DFT results

According to r²SCAN, an In atom (bonded to 5 O; 3.10 Å from the defect) at an O vacancy holding one H (charge -1; as H on metal; the missing O was bonded to 3 In; nearest metals In at 1.9 Å, In at 2.0 Å, In at 2.2 Å, Zn at 3.0 Å and In at 3.1 Å) in amorphous InGaZnO4 (remark: not checked against measurements; a learned potential made the glass; it may ionize in a larger cell; metals trap two of the electrons, and in HSE06 such forms are almost never as stable as charge +1; without the cell's charged background, about 0.2 eV higher per unit of positive charge; with the core hole its sign may differ) has an initial-state In 1s binding-energy shift (relative to its element's mean in the defect-free film) of -0.13 eV and an initial-state In 1s binding-energy shift (relative to the same atom without the defect) of 0.04 eV.
At the ωB97M-V/SMD//B3LYP-D4 level, Si-O bond cleavage in Si(OH)3-OH by NH3 in aqueous solution (3 further explicit waters, etchant at 1 mol/L, associative path) (remark: this method missed its lab check) shows an electronic energy of the product complex relative to the separated reactants of -33.8 kJ/mol.
According to TASK on r2SCAN+rVV10 geometries, a shorted MIM capacitor with a wurtzite Al0.67Sc0.33N(0001) dielectric and Pt(111) electrodes (8 cation planes thick, ordered alloy with zigzag chains of the rarer cation, fcc Pt strained to fit the film, abrupt single-domain model, with Si in place of all the outermost cations at its top interface) (remark: not checked against measurements; an electrode reconstructed; such voltages were far off in lab checks, mostly with the wrong sign) has a built-in voltage (top electron barrier minus bottom, at zero displacement field) of 0.18 V.
According to scalar-relativistic r2SCAN, an isolated neutral Tc–Pd atom pair (lowest electronic state found, spin-unrestricted) has an expectation value of S² (1.3 Å apart) of 0.76, an expectation value of S² (1.4 Å apart) of 0.76, an expectation value of S² (1.5 Å apart) of 0.76, an expectation value of S² (1.6 Å apart) of 3.77, an expectation value of S² (1.8 Å apart) of 8.79 and an expectation value of S² (2 Å apart) of 8.84.
According to LAK on r2SCAN geometries, an O atom (bonded to 1 In and 2 Ga; 3.37 Å from the defect) at an O vacancy (charge 0; the missing O was bonded to 4 Ga; nearest metals Ga at 1.3 Å, Ga at 1.6 Å, Ga at 2.3 Å, Ga at 2.3 Å and Ga at 3.4 Å) in amorphous In-Ga oxide (In:Ga = 1:5) (remark: such values missed their lab check; a learned potential made the glass) has a quadrupole coupling C_Q of ¹⁷O of 6.68 MHz.
According to ωB97M-V//ωB97X-D3(BJ), the gas-phase addition MoO2(acac)2 + H2O → MoO(acac)2(OH)2 (acac: acetylacetonate) (remark: not checked against measurements) has a reaction enthalpy at 298 K of 59.4 kJ/mol, a Gibbs energy of reaction at 100 °C and 1 bar of 111.4 kJ/mol, a Gibbs energy of reaction at 200 °C and 1 bar of 125.4 kJ/mol, a Gibbs energy of reaction at 300 °C and 1 bar of 139.2 kJ/mol and a Gibbs energy of reaction at 400 °C and 1 bar of 152.8 kJ/mol.
According to GGA-PBEsol, Cu self-diffusion along the Σ27 (115)[1-10] symmetric tilt grain boundary in fcc Cu (remark: the same calculation in r2SCAN missed its lab check; may depend on the cell's width) has a migration barrier of the Cu self-interstitial (along [55-2]) of 0.67 eV.
At the PBE0-D3(BJ) level, gaseous Ir(allyl)(C2H4)2 shows a shortest Ir-C distance (centre to ligand) of 2.117 Å, a longest Ir-C distance (centre to ligand) of 2.157 Å, an intrinsic atomic orbital charge on the central Ir of 0.65 e and a Bader charge on the central Ir of 0.48 e.
According to PBEsol + Kubo-Greenwood, randomly distributed substitutional Rh on Al sites in AlRh [Pm-3m] (2.8 per 100 lattice sites, or 6% of the Al sites, atoms at rest, averaged over directions) (remark: not checked against measurements) has a residual resistivity of 119 μΩ cm and a residual resistivity per defect concentration of 42 μΩ cm per % of sites.
According to GGA-PBEsol, Mg on Ni's site in NiSi2 [Fm-3m] (remark: not checked against measurements) has a change in formation energy at a hydrostatic volume change of -1.5% of 255 meV, a change in formation energy at a hydrostatic volume change of +1.5% of -253 meV, a change in formation energy at -2% biaxial strain in the (001) plane of 133 meV, a change in formation energy at +2% biaxial strain in the (001) plane of -115 meV, a change in formation energy at -1% strain under uniaxial stress along [100] of 39 meV and a change in formation energy at +1% strain under uniaxial stress along [100] of -24 meV.
According to transition-state theory on r2SCAN+rVV10, the etch step (*Si)3SiH + HF(g) + NH3(g) → (*Si)3SiF + H2(g) + NH3(g) (HF replacing H, with NH3 as the proton's relay) on Si(111), with one H on each top Si atom (1.15 nm² cell) (remark: this method missed its lab check on barriers) has a log10 of the rate constant of crossing the barrier in s⁻¹ (from the adsorbed state, 25 °C) of -1.0, a log10 of the rate constant of crossing the barrier in s⁻¹ (from the adsorbed state, 250 °C) of 4.1 and a log10 of the rate constant of crossing the barrier in s⁻¹ (from the adsorbed state, 600 °C) of 6.7.
At the PBEsol (partly with r2SCAN force constants) + T-matrix and Boltzmann transport level, interstitial B in wurtzite AlN [P63mc] (charge +3, no free-carrier scattering, 1e20 defects/cm³) (remark: the same calculation in r2SCAN missed its lab check on dopants that give free carriers; the defect's scattering is probably a little low; from a small supercell, whose images affect the defect strongly) shows a mean phonon-defect scattering rate (2 THz) of 0.96 ns⁻¹, a mean phonon-defect scattering rate (3 THz) of 6.9 ns⁻¹, a mean phonon-defect scattering rate (4 THz) of 44 ns⁻¹, a mean phonon-defect scattering rate (6 THz) of 170 ns⁻¹, a mean phonon-defect scattering rate (8 THz) of 190 ns⁻¹ and a mean phonon-defect scattering rate (12 THz) of 200 ns⁻¹.
At the r2SCAN-D4/SMD//B3LYP-D4 level, NH3-mediated Si–O bond hydrolysis in SiF3–OSiH3 (SiO2 cluster model) in water (3 further explicit waters, etchant at 1 mol/L, associative path) (remark: this method missed its lab check; no saddle was found, so a constrained structure stands in for it; in ωB97M-V/SMD it lies below a neighboring minimum, so is no barrier from that side) shows a Gibbs energy of the first transition state relative to the separated reactants (Si-O forms, 25 °C) of 25.9 kJ/mol.
According to PBEsol on HSE06 geometries, an oxygen–hafnium divacancy in HfO2 [Pca2_1] (charge -3, spin 1/2, on the O site with 3 Hf at a mean 2.10 Å, about C1 symmetry, nucleus: Hf with 6 O at 2.01 to 2.24 Å, 3.5 Å from the atom with the most spin) (remark: hardly checked against measurements for such a metal; the electron may be partly the host's own; the orbital term is left out, and may be large; the isotropic part lacks core polarization) has an isotropic ¹⁷⁷Hf hyperfine coupling a of 152 MHz and an axial ¹⁷⁷Hf hyperfine coupling b (A∥ = a + 2b) of 12.4 MHz.
At the rev-vdW-DF2 level, the dissociation of adsorbed CH3CH(CH)NCHCNC(CH2)CH2 into adsorbed CH3CH(C)NCHCNC(CH2)CH2 and H on Ni(111) (remark: not checked against measurements) shows a reaction energy (each species adsorbed separately) of -0.14 eV.
At the harmonic transition-state theory on optB88-vdW//rev-vdW-DF2 level, the reaction Rh(CO)* → Rh* + CO* on Rh(111) precovered with 9.9 AlCl per nm² (1.01 nm² cell) (remark: the same calculation in rev-vdW-DF2 missed its lab check on clean surfaces' barriers; the surface itself rearranges; the layer rearranges into a higher form than its reference, and a lower one may exist) shows a log10 of the forward rate constant in s⁻¹ (200 °C) of 0.1, a log10 of the forward rate constant in s⁻¹ (300 °C) of 2.7 and a log10 of the forward rate constant in s⁻¹ (400 °C) of 4.4.
According to RPBE//rev-vdW-DF2, the reaction Ni(NO)* → Ni* + NO* on Al/Ni-terminated NiAl(110) (remark: this method puts whole depositions too far uphill) has a reaction energy (each species adsorbed separately) of 0.96 eV.
According to optB88-vdW//rev-vdW-DF2, the reaction Al(CH3)3Cl* → Al(CH3)3* + Cl* on Ru(0001) (remark: this method puts whole depositions too far uphill; a bond is so stretched that an adsorbate may be little more than its pieces) has a reaction energy (each species adsorbed separately) of 0.25 eV.
At the GGA-PBEsol level, Ta on Al's site in θ-CuAl2 [I4/mcm] (remark: not checked against measurements) shows a change in formation energy at a hydrostatic volume change of -1.5% of 1 meV, a change in formation energy at a hydrostatic volume change of +1.5% of 3 meV, a change in formation energy at -2% biaxial strain in the (001) plane of 14 meV, a change in formation energy at +2% biaxial strain in the (001) plane of -14 meV, a change in formation energy at -1% strain under uniaxial stress along [100] of -2 meV and a change in formation energy at +1% strain under uniaxial stress along [100] of -2 meV.
According to HSE, interstitial As in tetragonal MgF2 (with the pure elements as reservoirs) (remark: a lower state may be missing; an unsure finite-size correction; not checked against measurements) has a formation energy with Fermi level at valence band top (charge +5) of -8.43 eV.
According to ωB97M-V/SMD//B3LYP-D4, Ge-H bond breaking on germanium with H2O as the attacking species (GeH(GeH3)2-H cluster, aq.) (6 further explicit waters, in pure water, direct path with no adduct) (remark: this method missed its lab check; the change with temperature is unreliable; ωB97M-V's barriers for Ge and SiGe are far above those from measured etch rates) has a Gibbs energy barrier at 80 °C (largest rise from the reactants or any minimum reached first) of 202.0 kJ/mol, a log10 of the Eyring rate per bond in s⁻¹ (80 °C, in pure water) of -17.0, a Gibbs energy barrier at 160 °C (largest rise from the reactants or any minimum reached first) of 215.8 kJ/mol and a log10 of the Eyring rate per bond in s⁻¹ (160 °C, in pure water) of -13.1.
At the rev-vdW-DF2//r2SCAN+rVV10 level, the reaction [C11H19O2]* + Mo(CO)6 → [C11H19O2]Mo(CO)5* + CO at a full inhibitor layer of 2,2,6,6-tetramethyl-3,5-heptanedione (enol) (bound by Hthd + OH* → C11H19O2* + H2O; 1.8 per nm²) on a-Al2O3 with a surface OH coverage of 7.2 per nm² (1.11 nm² cell) (remark: not checked against measurements; one patch of a glass that a learned potential made; the slab has a lower form) shows a transition-state energy (relative to the separated reactants) of 1.59 eV, an activation barrier (from the adsorbed state) of 1.92 eV, a reaction energy (from the separated reactants to the adsorbed products) of 1.01 eV and a reaction energy (from the separated reactants to the separated products) of 1.19 eV.
According to RPBE//rev-vdW-DF2, Al(N(CH3)2)3F adsorbed on Al-terminated γ-TiAl(110) (remark: the same calculation in rev-vdW-DF2 missed its lab check) has a formation energy (against Al(s), CH4(g), NH3(g), HF(g) and H2(g)) of 4.12 eV.
According to r²SCAN, wurtzite Al0.75Sc0.25N with Mg on 8.33% of the cation sites and Si on 8.33% of the cation sites (stress-free, one quasi-random Al28Sc12Si4Mg4N48 cell, single domain) (remark: not checked against measurements) has an elastic constant C11 of 317 GPa, an elastic constant C12 of 142 GPa, an elastic constant C13 of 122 GPa, an elastic constant C33 of 240 GPa and an elastic constant C44 of 103 GPa.
According to r²SCAN, the bcc Mo(110) / Sc-terminated CrB-type ScSi(010) junction (listed from the bottom up, matched at 12:6 surface cells, strained by up to 1.7%, close-packed rows parallel) (remark: this method missed its lab check; an idealized interface) has a work of adhesion (between the lower Mo and the upper ScSi) of 2.56 J/m².
At the r²SCAN level, an O atom (bonded to 1 In and 3 Ga; 3.86 Å from the defect) at interstitial H (charge -1; as H on metal; nearest metals Zn at 1.7 Å, Ga at 1.9 Å, Ga at 2.5 Å, Ga at 2.8 Å and Zn at 3.1 Å) in amorphous In-Ga-Zn-O (In:Ga:Zn = 1:2:1) (remark: not checked against measurements; a learned potential made the glass; usually not the lowest form at this charge; includes a lasting rearrangement of the glass; without the cell's charged background, about 0.2 eV higher per unit of positive charge; with the core hole its sign may differ) shows an initial-state O 1s binding-energy shift (relative to its element's mean in the defect-free film) of 0.23 eV and an initial-state O 1s binding-energy shift (relative to the same atom without the defect) of -0.30 eV.
At the scalar-relativistic PBE0 level, an isolated neutral As–Nb atom pair (lowest electronic state found, head-on collision, by centre-of-mass energy) (remark: not checked against measurements) shows a distance of closest approach (at 1000 eV) of 0.619 Å and a distance of closest approach (at 3000 eV) of 0.443 Å.
According to binary-encounter-Bethe (BEB) theory on Hartree-Fock orbitals with an ωB97M-V threshold, gaseous GaH3(NH3) (name: amminetrihydridogallium) (remark: not checked against measurements) has an electron-impact ionization rate coefficient (Maxwellian electrons, kT = 2 eV) of 3e-16 m³/s, an electron-impact ionization rate coefficient (Maxwellian electrons, kT = 3 eV) of 2.2e-15 m³/s, an electron-impact ionization rate coefficient (Maxwellian electrons, kT = 5 eV) of 1.3e-14 m³/s and an electron-impact ionization rate coefficient (Maxwellian electrons, kT = 10 eV) of 5.8e-14 m³/s.
At the r2SCAN+rVV10 level, wurtzite ZnO with Mg on 33.3% of the cation sites ((0001) film at +2% biaxial strain, one quasi-random Zn32Mg16O48 cell) (remark: not checked against measurements) shows a lattice constant a of 3.304 Å and a lattice constant c of 5.031 Å.
At the r2SCAN-D4//ωB97X-D3(BJ) level, gaseous COBr (name: bromooxocarbon) shows an adiabatic ionization energy of 8.40 eV.
At the HSE06-D3(BJ)//r2SCAN+rVV10 level, the reaction Al* + F* + Sn(acac)2(g) → Al(acac)* + SnF(acac)(g) at a top Al atom (originally bonded to 5 F) on α-AlF3(01-12), 5c site (1.92 nm² cell) (remark: not checked against measurements) shows a reaction energy of the ligand's uptake of -1.43 eV.
According to r2SCAN ΔSCF on r2SCAN+rVV10 geometries, an O atom (in ClMoO2; bonded to Mo, and to La of the surface; one of 2 alike) of the adsorbed product of the step MoO2Cl2 → MoO2Cl* + Cl* on bare hexagonal La2O3(0001) surface (coverage 0.83 per nm²) (remark: not checked against measurements; the product may have lower forms; a little less sure, as it converged slowly) has a core-level O 1s binding-energy shift (relative to O bonded to Mo in gaseous MoO2Cl2) of -4.07 eV and a final-state (screening) part of the O 1s shift (relative to O bonded to Mo in gaseous MoO2Cl2) of -1.40 eV.